Relaxed structures from a DFT study of Re on Zn's site in MgZn7Se8 (F-43m)

They can include metastable forms and reference structures, such as a clean host or a free molecule. Learned potentials proposed many of the starting structures, and made any amorphous part.

A periodic cell (Mg4ReSe32Zn27, charge +1), relaxed in r2SCAN with forces of up to 0.27 eV/Å left:
64
Lattice="0 11.4043 0 -11.4043 0 0 0 0 11.4043" pbc="T T T"
Se -4.285 1.414 1.412
Se -1.41 4.262 1.439
Se -9.971 7.136 1.414
Se -4.226 7.151 1.448
Se -7.123 9.972 1.418
Se -9.944 1.467 1.461
Se -7.15 4.243 1.453
Se -1.459 9.934 1.453
Zn -5.698 2.839 2.842
Re -11.391 2.853 2.837
Zn -8.518 5.737 2.81
Zn -11.402 8.546 2.845
Zn -5.684 8.54 2.842
Zn -2.877 11.376 2.813
Zn -2.88 5.719 2.893
Zn -8.522 11.361 2.885
Se -7.157 1.459 4.236
Se -1.402 1.451 4.249
Se -9.947 4.231 4.228
Se -1.454 7.167 4.235
Se -4.231 9.943 4.241
Se -4.289 4.271 4.273
Se -7.12 7.124 4.273
Se -9.971 9.96 4.276
Zn -8.523 2.811 5.736
Zn -2.878 2.89 5.724
Zn -5.695 5.707 5.707
Mg -0.026 5.726 5.718
Zn -8.533 8.546 5.712
Zn -2.854 8.541 5.702
Zn -11.367 11.372 5.721
Mg -5.694 11.401 5.695
Se -9.973 1.417 7.131
Se -4.226 1.449 7.147
Se -7.119 4.275 7.119
Se -4.271 7.126 7.124
Se -9.93 7.153 7.149
Se -1.421 9.973 7.112
Se -1.451 4.24 7.161
Se -7.148 9.944 7.152
Zn -5.684 2.842 8.54
Zn 0 2.842 8.546
Zn -8.536 5.708 8.547
Zn -2.849 5.701 8.542
Zn -11.388 8.545 8.538
Zn -5.7 8.547 8.543
Zn -8.541 11.382 8.544
Zn -2.853 11.381 8.54
Se -1.465 1.455 9.926
Se -4.233 4.243 9.938
Se -7.151 7.161 9.935
Se -9.939 9.945 9.94
Se -7.124 1.42 9.966
Se -9.972 4.278 9.957
Se -1.419 7.122 9.965
Se -4.271 9.968 9.966
Zn -2.88 2.812 11.377
Zn -8.515 2.888 11.358
Zn -11.369 5.727 11.37
Mg -5.695 5.705 11.393
Zn -8.543 8.547 11.383
Zn -2.848 8.543 11.387
Zn -5.702 11.383 11.383
Mg -0.032 11.381 11.373

A periodic cell (Mg4ReSe32Zn27, charge +1, atomic moments summing to 1.7 μB), relaxed in r2SCAN with forces of up to 0.29 eV/Å left:
64
Lattice="0 11.4043 0 -11.4043 0 0 0 0 11.4043" pbc="T T T"
Se -4.271 1.423 1.411
Se -7.14 4.251 1.439
Se -1.358 4.254 1.438
Se -9.965 7.151 1.401
Se -7.122 9.989 1.417
Se -9.918 1.544 1.462
Se -4.211 7.148 1.453
Se -1.452 9.945 1.453
Zn -5.691 2.852 2.831
Zn -8.508 5.751 2.784
Zn -11.403 8.545 2.836
Zn -5.697 8.53 2.833
Zn -2.916 11.338 2.811
Re -0.05 2.769 2.92
Zn -2.84 5.71 2.881
Zn -8.53 11.379 2.878
Se -7.15 1.468 4.228
Se -9.924 4.229 4.152
Se -1.44 7.166 4.239
Se -4.258 9.917 4.248
Se -1.522 1.361 4.345
Se -4.275 4.276 4.264
Se -7.121 7.125 4.267
Se -9.98 9.972 4.266
Zn -8.529 2.82 5.718
Zn -5.69 5.71 5.691
Mg -0.008 5.699 5.695
Zn -2.855 8.529 5.701
Zn -8.534 8.552 5.692
Mg -5.701 11.402 5.696
Zn -2.921 2.893 5.766
Zn -11.366 11.336 5.759
Se -9.976 1.423 7.121
Se -7.119 4.279 7.107
Se -4.274 7.121 7.124
Se -9.933 7.155 7.131
Se -7.155 9.942 7.148
Se -1.43 9.952 7.133
Se -4.25 1.438 7.179
Se -1.448 4.241 7.154
Zn 0.001 2.846 8.545
Zn -8.537 5.716 8.529
Zn -2.846 5.702 8.539
Zn -5.703 8.547 8.54
Zn -8.537 11.392 8.538
Zn -5.697 2.848 8.552
Zn -11.385 8.534 8.553
Zn -2.851 11.379 8.56
Se -1.449 1.453 9.93
Se -4.223 4.242 9.94
Se -9.97 4.29 9.944
Se -7.156 7.164 9.932
Se -9.941 9.962 9.941
Se -7.122 1.42 9.966
Se -1.422 7.121 9.969
Se -4.274 9.963 9.973
Zn -8.507 2.905 11.338
Mg -0.01 0.002 11.399
Zn -2.851 2.822 11.379
Zn -11.356 5.737 11.362
Mg -5.684 5.714 11.386
Zn -2.84 8.549 11.391
Zn -8.537 8.568 11.378
Zn -5.691 11.396 11.382

A periodic cell (Mg4ReSe32Zn27, charge -1), relaxed in r2SCAN:
64
Lattice="0 11.4043 0 -11.4043 0 0 0 0 11.4043" pbc="T T T"
Mg -11.372 0.06 0.042
Zn -8.554 2.827 0.038
Zn -2.787 2.895 0.038
Zn -0.006 5.657 0.045
Zn -2.825 8.538 0.005
Zn -8.566 8.575 0.011
Se -4.261 1.438 1.405
Se -7.128 4.257 1.445
Se -9.954 7.126 1.424
Se -1.43 9.941 1.446
Se -7.118 9.988 1.432
Se -10.004 1.575 1.53
Se -1.303 4.185 1.516
Se -4.225 7.155 1.466
Zn -8.571 0.059 2.805
Zn -5.687 2.864 2.839
Zn -2.787 5.664 2.807
Zn -11.378 8.538 2.848
Zn -2.889 11.358 2.8
Zn -8.557 5.662 2.875
Zn -5.72 8.523 2.863
Re -0.221 2.622 3.078
Se -10.006 4.169 4.128
Se -7.141 1.467 4.235
Se -1.444 7.159 4.237
Se -4.254 9.913 4.241
Se -4.261 4.298 4.265
Se -7.128 7.119 4.296
Se -9.952 9.991 4.255
Se -1.616 1.247 4.458
Zn -8.571 2.897 5.644
Mg -11.373 5.659 5.643
Mg -5.684 0.011 5.69
Zn -5.682 5.711 5.712
Zn -2.826 8.546 5.702
Zn -8.541 8.572 5.695
Zn -11.351 11.371 5.737
Zn -2.888 2.904 5.75
Se -9.952 1.446 7.117
Se -7.117 4.27 7.117
Se -4.253 7.13 7.138
Se -9.949 7.158 7.133
Se -4.253 1.459 7.193
Se -1.431 4.259 7.168
Se -7.138 9.948 7.157
Se -1.405 9.956 7.15
Zn -8.539 0.005 8.535
Zn -8.564 5.691 8.53
Zn -5.718 2.839 8.582
Zn -11.378 2.855 8.569
Zn -2.826 5.703 8.57
Zn -11.396 8.526 8.58
Zn -5.699 8.539 8.568
Zn -2.826 11.403 8.561
Se -1.444 1.464 9.947
Se -7.176 7.163 9.943
Se -9.949 9.973 9.947
Se -7.125 1.405 9.987
Se -4.224 4.238 9.951
Se -9.953 4.279 9.98
Se -1.411 7.112 9.997
Se -4.253 9.967 9.979
Mg -5.684 5.714 11.393
Zn -5.681 11.394 11.398

A periodic cell (Mg4ReSe32Zn27, charge -1, atomic moments summing to 1.4 μB), relaxed in r2SCAN:
64
Lattice="0 11.4043 0 -11.4043 0 0 0 0 11.4043" pbc="T T T"
Zn -5.682 0.01 0.007
Mg -0.015 0.018 0.009
Zn -2.8 2.876 0.041
Zn -0.016 5.668 0.035
Zn -2.86 8.536 0.022
Se -4.261 1.432 1.425
Se -9.922 1.473 1.389
Se -7.156 4.255 1.448
Se -9.969 7.139 1.42
Se -7.111 9.973 1.419
Se -1.336 4.207 1.493
Se -4.239 7.138 1.472
Se -1.468 9.948 1.46
Zn -8.552 0.032 2.8
Zn -5.691 2.867 2.836
Zn -2.798 5.659 2.825
Zn -11.391 8.569 2.848
Re -11.37 2.78 2.913
Zn -8.532 5.724 2.856
Zn -5.708 8.529 2.853
Zn -2.868 11.391 2.881
Se -7.163 1.479 4.224
Se -9.927 4.307 4.226
Se -1.458 7.176 4.234
Se -4.274 9.928 4.249
Se -1.488 1.412 4.289
Se -4.26 4.277 4.271
Se -7.116 7.146 4.298
Se -9.973 10.014 4.259
Mg -5.717 0.017 5.686
Zn -0.042 0.013 5.69
Zn -2.867 2.82 5.715
Zn -8.554 2.902 5.669
Zn -5.682 5.695 5.693
Mg -0.012 5.693 5.684
Zn -2.865 8.55 5.694
Zn -8.576 8.574 5.691
Se -9.974 1.444 7.093
Se -7.112 4.283 7.132
Se -4.272 7.126 7.138
Se -7.17 9.958 7.15
Se -1.443 9.975 7.131
Se -4.273 1.453 7.178
Se -1.467 4.242 7.157
Se -9.966 7.174 7.151
Zn -8.578 0.012 8.533
Zn -11.39 2.857 8.538
Zn -8.568 5.713 8.532
Zn -5.718 8.561 8.546
Zn -2.865 0.008 8.557
Zn -5.709 2.849 8.576
Zn -2.861 5.679 8.568
Zn -0.026 8.539 8.566
Se -1.458 1.469 9.93
Se -7.168 7.169 9.94
Se -9.967 9.954 9.932
Se -7.116 1.404 9.96
Se -4.24 4.23 9.967
Se -9.967 4.285 9.967
Se -1.437 7.112 9.993
Se -4.271 9.968 9.981
Zn -8.529 2.849 11.381
Mg -5.703 5.707 11.4
Zn -8.571 8.574 11.395

A periodic cell (Mg4ReSe32Zn27, charge +5), relaxed in r2SCAN with forces of up to 0.16 eV/Å left:
64
Lattice="0 11.4043 0 -11.4043 0 0 0 0 11.4043" pbc="T T T"
Se -4.315 1.436 1.436
Se -7.162 4.254 1.447
Se -9.981 7.183 1.415
Se -4.241 7.18 1.44
Se -7.125 9.981 1.415
Se -9.974 1.55 1.536
Se -1.325 4.194 1.509
Se -1.449 9.941 1.451
Zn -3.083 11.177 2.65
Zn -8.42 5.881 2.682
Re -11.372 2.884 2.824
Zn -5.737 2.863 2.836
Zn -5.728 8.529 2.848
Zn -0.036 8.545 2.839
Zn -3.044 5.888 3.038
Zn -8.417 11.217 3.014
Se -1.264 1.561 4.142
Se -7.18 1.481 4.222
Se -9.97 4.168 4.154
Se -1.442 7.171 4.242
Se -4.317 4.264 4.265
Se -7.135 7.12 4.291
Se -9.998 9.934 4.273
Se -4.257 9.919 4.27
Mg -5.712 0.002 5.7
Zn -5.708 5.729 5.736
Zn -8.525 8.543 5.741
Zn -2.865 8.528 5.732
Mg -0.051 5.774 5.769
Zn -8.418 2.689 5.89
Zn -3.082 3.051 5.926
Zn -11.208 11.187 5.919
Se -7.125 4.287 7.126
Se -4.284 7.135 7.129
Se -7.162 9.963 7.143
Se -1.443 9.961 7.144
Se -9.999 1.43 7.172
Se -4.256 1.432 7.187
Se -1.449 4.251 7.163
Se -9.927 7.161 7.156
Zn -8.517 5.744 8.546
Zn -2.869 5.733 8.539
Zn -5.718 8.575 8.532
Zn -5.729 2.854 8.576
Zn -0.036 2.865 8.56
Zn -11.378 8.53 8.574
Zn -8.525 11.365 8.563
Zn -2.864 11.374 8.578
Se -1.441 1.461 9.936
Se -9.981 4.287 9.923
Se -4.242 4.262 9.926
Se -7.146 7.177 9.931
Se -9.927 9.949 9.944
Se -7.135 1.409 9.985
Se -1.439 7.126 9.979
Se -4.283 9.977 9.972
Zn -3.045 2.664 11.216
Zn -8.418 3.02 11.222
Zn -11.218 5.871 11.235
Mg -0.052 11.334 11.333
Mg -5.696 5.729 11.378
Zn -8.518 8.56 11.363
Zn -2.869 8.567 11.373
Zn -5.708 11.37 11.378

A periodic cell (Mg4ReSe32Zn27, atomic moments summing to 0.8 μB), relaxed in r2SCAN:
64
Lattice="0 11.4043 0 -11.4043 0 0 0 0 11.4043" pbc="T T T"
Mg -11.398 0.02 0.015
Zn -2.825 2.853 0.024
Zn -11.379 5.691 0.01
Zn -2.834 8.541 0.024
Zn -8.551 8.564 0.001
Zn -5.691 11.387 0.009
Se -4.265 1.422 1.425
Se -9.964 7.137 1.424
Se -7.122 9.976 1.438
Se -9.943 1.532 1.468
Se -7.132 4.249 1.452
Se -1.349 4.239 1.462
Se -4.23 7.149 1.475
Se -1.442 9.949 1.469
Zn -8.546 0.027 2.836
Zn -8.525 5.713 2.831
Zn -2.824 5.678 2.849
Zn -2.891 11.36 2.846
Re -0.063 2.765 2.933
Zn -5.683 2.851 2.852
Zn -5.712 8.526 2.869
Zn -11.386 8.551 2.865
Se -7.145 1.465 4.237
Se -9.946 4.229 4.171
Se -1.451 7.16 4.243
Se -1.512 1.359 4.348
Se -4.265 4.278 4.281
Se -7.131 7.121 4.299
Se -4.255 9.914 4.26
Se -9.966 9.997 4.272
Mg -5.699 0.001 5.701
Zn -8.545 2.865 5.676
Zn -2.893 2.86 5.75
Mg -11.399 5.685 5.681
Zn -5.692 5.694 5.72
Zn -2.847 8.53 5.719
Zn -8.557 8.564 5.712
Zn -11.4 11.371 5.737
Se -9.965 1.43 7.111
Se -7.122 4.265 7.13
Se -4.266 7.114 7.147
Se -4.256 1.442 7.192
Se -1.443 4.235 7.16
Se -9.951 7.155 7.151
Se -7.149 9.94 7.164
Se -1.426 9.954 7.152
Zn -8.55 5.703 8.541
Zn -8.554 11.392 8.542
Zn -11.386 2.837 8.557
Zn -5.712 2.833 8.58
Zn -2.835 5.68 8.568
Zn -5.702 8.54 8.567
Zn 0.001 8.528 8.579
Zn -2.847 11.387 8.576
Se -1.451 1.459 9.946
Se -7.166 7.159 9.948
Se -7.128 1.401 9.984
Se -4.23 4.227 9.958
Se -9.962 4.279 9.968
Se -1.422 7.111 9.997
Se -9.95 9.954 9.951
Se -4.266 9.96 9.994
Zn -8.523 2.87 11.389
Mg -5.684 5.71 11.398

A periodic cell (Mg4ReSe32Zn27, atomic moments summing to 2.4 μB), relaxed in r2SCAN:
64
Lattice="0 11.4043 0 -11.4043 0 0 0 0 11.4043" pbc="T T T"
Zn -2.813 2.851 0.025
Mg -5.703 5.697 0.006
Zn -2.852 8.53 0.028
Zn -5.678 11.402 0.019
Se -4.252 1.428 1.437
Se -9.952 1.46 1.39
Se -1.339 4.269 1.437
Se -9.957 7.148 1.42
Se -7.108 9.978 1.436
Se -7.158 4.238 1.464
Se -4.237 7.135 1.477
Se -1.457 9.931 1.473
Zn -8.571 0.002 2.822
Zn -8.532 5.728 2.843
Zn -5.692 2.844 2.859
Re -0.017 2.795 2.905
Zn -2.813 5.68 2.853
Zn -11.395 8.541 2.866
Zn -5.7 8.529 2.869
Zn -2.87 11.366 2.864
Se -7.189 1.471 4.23
Se -9.956 4.313 4.237
Se -1.478 1.358 4.343
Se -4.252 4.265 4.275
Se -7.112 7.121 4.294
Se -1.459 7.165 4.251
Se -4.261 9.926 4.263
Se -9.966 9.98 4.276
Mg -5.719 0.014 5.689
Zn -2.869 2.838 5.74
Zn -8.575 2.881 5.696
Zn -5.678 5.683 5.705
Mg -0.025 5.712 5.726
Zn -8.541 8.548 5.713
Zn -2.86 8.537 5.719
Zn -11.385 11.359 5.747
Se -9.967 1.427 7.126
Se -7.11 4.265 7.127
Se -4.269 7.111 7.145
Se -4.261 1.44 7.18
Se -1.457 4.229 7.176
Se -9.943 7.164 7.164
Se -7.147 9.943 7.163
Se -1.429 9.956 7.151
Zn -8.535 5.706 8.534
Zn -11.395 2.837 8.566
Zn -5.7 2.833 8.576
Zn -2.853 5.674 8.576
Zn -11.403 8.53 8.576
Zn -5.699 8.544 8.564
Zn -8.54 11.394 8.557
Zn -2.86 11.388 8.57
Se -1.459 1.452 9.944
Se -7.157 7.158 9.948
Se -9.943 9.943 9.941
Se -7.112 1.408 9.985
Se -4.237 4.225 9.972
Se -9.957 4.282 9.96
Se -1.43 7.115 9.991
Se -4.268 9.962 9.996
Zn -8.532 2.859 11.379
Zn -11.359 5.723 11.385
Zn -8.535 8.573 11.399
Mg -0.024 11.38 11.395

A periodic cell (Mg4ReSe32Zn27, atomic moments summing to 4.1 μB), relaxed in r2SCAN:
64
Lattice="0 11.4043 0 -11.4043 0 0 0 0 11.4043" pbc="T T T"
Mg -11.396 0.015 0.018
Zn -8.552 8.549 0.011
Zn -2.831 8.553 0.02
Zn -5.69 11.385 0.015
Se -1.496 4.354 1.348
Se -9.867 1.432 1.435
Se -4.267 1.422 1.429
Se -9.972 7.125 1.432
Se -7.11 9.959 1.435
Se -7.139 4.245 1.458
Se -4.255 7.179 1.457
Se -1.441 9.948 1.472
Re -0.08 2.855 2.846
Zn -8.518 5.72 2.844
Zn -5.693 2.842 2.861
Zn -2.881 5.728 2.86
Zn -11.396 8.546 2.869
Zn -5.705 8.537 2.877
Zn -8.523 11.377 2.866
Zn -2.877 11.37 2.856
Se -1.456 7.154 4.246
Se -7.147 1.452 4.25
Se -9.868 4.267 4.27
Se -4.267 4.273 4.281
Se -7.114 7.125 4.298
Se -4.246 9.921 4.262
Se -9.963 9.972 4.287
Se -1.488 1.352 4.35
Zn -8.523 2.836 5.729
Zn -2.876 2.846 5.736
Mg -11.396 5.685 5.687
Zn -5.69 5.687 5.721
Zn -8.552 8.535 5.726
Zn -2.842 8.535 5.722
Zn -11.393 11.372 5.735
Mg -5.694 11.396 5.711
Se -9.964 1.416 7.134
Se -7.111 4.268 7.148
Se -4.266 7.117 7.14
Se -1.418 9.957 7.149
Se -4.246 1.44 7.186
Se -1.441 4.23 7.158
Se -9.948 7.145 7.167
Se -7.154 9.936 7.17
Zn -11.396 2.833 8.561
Zn -5.705 2.825 8.569
Zn -8.551 5.691 8.559
Zn -2.831 5.682 8.553
Zn -11.39 8.539 8.568
Zn -5.699 8.54 8.567
Zn -8.552 11.381 8.571
Zn -2.842 11.385 8.572
Se -4.255 4.245 9.928
Se -7.167 7.159 9.948
Se -7.114 1.404 9.982
Se -1.456 1.457 9.953
Se -9.972 4.27 9.982
Se -1.427 7.136 9.97
Se -9.949 9.94 9.961
Se -4.265 9.966 9.989
Zn -2.881 2.842 11.378
Zn -8.518 2.858 11.386
Zn -11.388 5.728 11.379
Mg -5.695 5.708 11.398

A periodic cell (Mg4ReSe32Zn27, charge +2, atomic moments summing to 0.9 μB), relaxed in r2SCAN with forces of up to 0.21 eV/Å left:
64
Lattice="0 11.4043 0 -11.4043 0 0 0 0 11.4043" pbc="T T T"
Se -4.302 1.42 1.42
Se -9.985 7.148 1.423
Se -1.458 9.935 1.45
Se -7.141 9.979 1.422
Se -9.951 1.502 1.5
Se -7.153 4.244 1.457
Se -1.428 4.242 1.461
Se -4.238 7.159 1.463
Re -0.004 2.863 2.837
Zn -8.504 5.765 2.78
Zn -2.898 11.357 2.775
Zn -5.705 2.85 2.853
Zn -2.907 5.749 2.925
Zn -0.026 8.549 2.853
Zn -5.7 8.557 2.856
Zn -8.509 11.339 2.924
Se -7.159 1.461 4.24
Se -1.4 1.481 4.221
Se -9.951 4.203 4.2
Se -4.229 9.956 4.243
Se -4.302 4.282 4.282
Se -7.137 7.128 4.277
Se -1.464 7.172 4.25
Se -9.986 9.956 4.278
Zn -2.899 2.927 5.75
Zn -5.718 5.721 5.723
Mg -0.043 5.735 5.731
Zn -8.543 8.547 5.728
Zn -2.875 8.545 5.718
Mg -5.695 11.401 5.705
Zn -8.509 2.776 5.767
Zn -11.331 11.34 5.766
Se -7.14 4.279 7.125
Se -4.287 7.131 7.135
Se -1.436 9.985 7.12
Se -9.988 1.425 7.15
Se -4.228 1.458 7.15
Se -1.458 4.252 7.171
Se -9.945 7.157 7.156
Se -7.157 9.95 7.157
Zn -5.699 2.845 8.547
Zn -0.026 2.85 8.56
Zn -8.545 5.725 8.554
Zn -2.87 5.707 8.552
Zn 0 8.549 8.557
Zn -5.717 8.553 8.552
Zn -8.544 11.378 8.558
Zn -2.874 11.387 8.56
Se -1.465 1.451 9.934
Se -4.238 4.238 9.947
Se -7.158 7.162 9.943
Se -9.945 9.951 9.949
Se -7.137 1.424 9.977
Se -9.984 4.279 9.958
Se -1.437 7.121 9.985
Se -4.288 9.972 9.975
Zn -8.504 2.921 11.34
Zn -11.338 5.76 11.346
Zn -2.907 2.777 11.358
Mg -5.697 5.712 11.395
Zn -8.547 8.55 11.379
Zn -2.871 8.554 11.397
Zn -5.718 11.383 11.386
Mg -0.043 11.376 11.372

A periodic cell (Mg4ReSe32Zn27, charge +2, atomic moments summing to 2.6 μB), relaxed in r2SCAN with forces of up to 0.31 eV/Å left:
64
Lattice="0 11.4043 0 -11.4043 0 0 0 0 11.4043" pbc="T T T"
Se -4.299 1.419 1.423
Se -7.122 4.265 1.435
Se -9.975 7.16 1.411
Se -7.14 9.993 1.418
Se -9.903 1.572 1.464
Se -1.366 4.246 1.456
Se -4.213 7.166 1.454
Se -1.453 9.955 1.46
Zn -8.466 5.794 2.746
Zn -5.702 2.864 2.838
Zn -5.71 8.543 2.842
Zn -0.02 8.548 2.842
Zn -2.96 11.307 2.788
Re -0.043 2.798 2.9
Zn -2.905 5.745 2.93
Zn -8.508 11.35 2.924
Se -9.908 4.232 4.133
Se -7.15 1.471 4.231
Se -1.452 7.165 4.244
Se -1.514 1.405 4.305
Se -4.299 4.279 4.284
Se -7.134 7.14 4.281
Se -4.259 9.913 4.262
Se -9.994 9.97 4.273
Zn -5.714 5.728 5.717
Mg -0.018 5.708 5.704
Zn -2.863 8.528 5.723
Zn -8.547 8.562 5.725
Mg -5.7 11.402 5.704
Zn -8.508 2.777 5.757
Zn -2.964 2.917 5.805
Zn -11.359 11.33 5.777
Se -9.993 1.429 7.137
Se -7.14 4.284 7.113
Se -4.282 7.125 7.138
Se -9.948 7.159 7.142
Se -1.442 9.968 7.138
Se -4.261 1.439 7.195
Se -1.453 4.243 7.153
Se -7.156 9.95 7.155
Zn -8.547 5.733 8.538
Zn -2.837 5.718 8.542
Zn -5.711 8.557 8.549
Zn -8.546 11.38 8.544
Zn -5.71 2.86 8.562
Zn -0.02 2.859 8.559
Zn -11.4 8.544 8.561
Zn -2.863 11.382 8.578
Se -1.453 1.458 9.941
Se -4.213 4.249 9.941
Se -9.974 4.291 9.944
Se -7.16 7.17 9.936
Se -9.948 9.963 9.947
Se -7.131 1.419 9.963
Se -1.418 7.12 9.987
Se -4.281 9.967 9.982
Zn -8.461 2.956 11.305
Mg -0.016 -0.001 11.397
Zn -2.905 2.772 11.361
Zn -11.331 5.749 11.357
Mg -5.674 5.73 11.376
Zn -8.547 8.567 11.373
Zn -2.836 8.565 11.39
Zn -5.713 11.388 11.379

A periodic cell (Mg4ReSe32Zn27, charge +4, atomic moments summing to 0.9 μB), relaxed in r2SCAN with forces of up to 0.26 eV/Å left:
64
Lattice="0 11.4043 0 -11.4043 0 0 0 0 11.4043" pbc="T T T"
Se -4.309 1.436 1.43
Se -9.981 7.164 1.419
Se -1.453 9.93 1.449
Se -7.13 9.986 1.416
Se -9.969 1.542 1.534
Se -7.166 4.242 1.46
Se -1.401 4.199 1.503
Se -4.245 7.162 1.452
Zn -8.459 5.825 2.733
Zn -2.98 11.272 2.703
Re -11.398 2.862 2.825
Zn -5.723 2.854 2.849
Zn -0.031 8.542 2.845
Zn -5.711 8.545 2.85
Zn -2.966 5.812 2.971
Zn -8.458 11.273 2.969
Se -7.175 1.472 4.229
Se -1.335 1.539 4.164
Se -9.97 4.167 4.162
Se -1.458 7.172 4.242
Se -4.239 9.946 4.249
Se -4.309 4.271 4.265
Se -7.135 7.124 4.284
Se -9.994 9.944 4.272
Zn -5.71 5.728 5.728
Zn -8.536 8.543 5.734
Zn -2.874 8.532 5.719
Mg -5.706 11.398 5.708
Zn -8.456 2.732 5.835
Zn -2.981 2.998 5.834
Mg -0.062 5.759 5.755
Zn -11.253 11.229 5.877
Se -7.13 4.287 7.12
Se -4.288 7.133 7.132
Se -1.452 9.964 7.141
Se -9.995 1.43 7.162
Se -4.237 1.451 7.161
Se -1.454 4.253 7.176
Se -9.938 7.157 7.154
Se -7.167 9.954 7.153
Zn -8.53 5.733 8.549
Zn -2.88 5.714 8.546
Zn -5.72 8.561 8.546
Zn -5.712 2.851 8.557
Zn -0.031 2.858 8.564
Zn -11.393 8.528 8.577
Zn -8.537 11.373 8.563
Zn -2.872 11.386 8.574
Se -1.457 1.46 9.934
Se -4.247 4.248 9.943
Se -9.981 4.282 9.942
Se -7.161 7.17 9.936
Se -7.134 1.418 9.981
Se -1.452 7.119 9.987
Se -9.938 9.953 9.95
Se -4.288 9.975 9.973
Zn -2.969 2.728 11.292
Zn -8.456 2.969 11.279
Zn -11.268 5.827 11.279
Mg -5.708 5.719 11.388
Zn -8.53 8.558 11.374
Zn -2.88 8.56 11.391
Zn -5.711 11.378 11.379
Mg -0.06 11.353 11.35

A periodic cell (Mg8ReSe64Zn55, charge +3, atomic moments summing to 1.7 μB), relaxed in r2SCAN:
128
Lattice="-11.4043 0 11.4043 0 11.4043 11.4043 -11.4043 11.4043 0" pbc="T T T"
Zn -2.829 2.829 0.029
Zn -8.574 8.575 0.03
Mg -5.7 5.696 0.052
Zn -2.829 0.03 2.83
Zn -0.029 2.829 2.83
Zn -11.376 8.575 2.831
Zn -8.575 11.378 2.831
Zn -5.702 2.862 2.866
Zn -8.543 5.704 2.865
Zn -2.863 5.702 2.865
Zn -5.704 8.542 2.864
Se -4.279 4.277 4.281
Se -7.127 7.124 4.281
Se -9.975 9.973 4.288
Se -12.834 12.832 4.288
Zn -14.151 8.657 5.592
Zn -8.656 14.152 5.596
Mg -5.702 0.044 5.704
Zn -8.542 2.862 5.705
Zn -2.864 2.863 5.703
Mg -11.357 5.696 5.708
Zn -5.703 5.703 5.704
Mg -0.05 5.697 5.702
Zn -8.544 8.542 5.703
Zn -2.863 8.542 5.705
Zn -11.406 11.404 5.69
Mg -5.703 11.351 5.706
Se -7.127 4.277 7.129
Se -4.279 7.124 7.128
Se -12.835 9.973 7.148
Se -9.977 12.831 7.147
Se -9.937 7.162 7.166
Se -7.166 9.933 7.168
Se -15.647 12.871 7.165
Se -12.875 15.643 7.167
Zn -5.704 2.863 8.543
Zn -8.543 5.702 8.545
Zn -2.864 5.704 8.544
Zn -5.702 8.542 8.545
Zn -8.547 11.379 8.549
Zn -11.434 14.262 8.55
Zn -8.576 0.03 8.577
Zn -11.377 2.829 8.578
Zn -11.378 8.546 8.55
Zn -0.029 8.575 8.575
Zn -14.264 11.434 8.551
Zn -2.83 11.378 8.576
Zn -14.154 5.594 8.658
Zn -17.22 8.658 8.661
Zn -5.596 14.153 8.656
Zn -8.659 17.218 8.66
Se -7.164 7.161 9.939
Se -9.948 9.946 9.949
Se -15.645 15.643 9.937
Se -9.976 4.283 9.977
Se -12.835 7.143 9.979
Se -15.666 9.974 9.98
Se -4.286 9.973 9.977
Se -18.524 12.832 9.977
Se -7.144 12.831 9.979
Se -12.861 12.859 9.952
Se -9.977 15.664 9.979
Se -12.834 18.521 9.977
Zn -8.577 2.83 11.378
Zn -11.406 5.687 11.407
Mg -5.705 5.697 11.359
Zn -14.263 8.548 11.435
Zn -8.549 8.546 11.379
Zn -2.831 8.575 11.377
Zn -17.123 11.407 11.409
Mg -11.405 11.401 11.406
Zn -5.689 11.404 11.408
Zn -14.264 14.26 11.379
Zn -8.548 14.262 11.435
Zn -11.407 17.121 11.408
Mg -11.404 22.804 11.406
Se -12.836 4.283 12.837
Se -9.977 7.144 12.837
Se -18.524 9.972 12.837
Se -7.147 9.973 12.836
Se -15.667 12.831 12.837
Se -4.286 12.832 12.836
Se -18.565 15.648 12.836
Se -12.834 15.663 12.836
Se -9.975 18.521 12.836
Se -15.653 18.559 12.832
Se -15.646 7.162 12.875
Se -12.863 9.948 12.864
Se -21.349 12.862 12.866
Se -9.95 12.859 12.862
Se -7.165 15.643 12.877
Se -12.867 21.344 12.868
Zn -8.659 5.592 14.153
Zn -5.59 8.658 14.151
Zn -17.216 14.156 14.16
Zn -14.154 17.217 14.156
Zn -11.434 8.548 14.264
Zn -14.263 11.379 14.265
Zn -8.55 11.434 14.264
Zn -11.378 14.261 14.265
Se -12.873 7.162 15.648
Se -15.645 9.933 15.646
Se -7.164 12.871 15.648
Se -9.935 15.642 15.647
Se -9.977 9.974 15.667
Se -18.562 12.828 15.655
Se -12.835 12.831 15.669
Se -21.381 15.647 15.651
Se -15.729 15.731 15.731
Se -12.83 18.559 15.655
Se -15.65 21.38 15.651
Se -18.465 18.467 15.754
Zn -11.407 11.406 17.124
Re -17.105 17.088 17.111
Zn -8.661 8.659 17.221
Zn -14.159 14.156 17.216
Se -12.835 9.972 18.526
Se -9.976 12.832 18.526
Se -18.488 15.731 18.485
Se -15.746 18.472 18.468
Se -15.653 12.829 18.564
Se -12.835 15.647 18.567
Se -21.384 18.559 18.562
Se -18.564 21.379 18.565
Se -21.346 21.344 21.348
Se -12.864 12.862 21.351
Se -15.65 15.647 21.382
Se -18.56 18.558 21.386
